Simulation summary

According to r2SCAN on a learned potential's geometries, an extra O atom in amorphous Ti42Si8N50 (mean over cells) (remark: a learned potential made the glass) has a mean hop length along the easiest endless path of 1.4 Å. At the r2SCAN on a learned potential's geometries level, an extra O atom in amorphous Ru50Ta50 (mean over cells) (remark: a learned potential made the glass) shows a mean hop length along the easiest endless path of 1.6 Å.